At the EAM (force field) level, Ni₇Pt₂ (space group P6̄2m) shows a V/N of 11.6 A^3/atom.
At the PBEsol level, LaFe2Si2N (space group Cmmm) (remark: not the ground state) shows an E_form of -0.59 eV/atom.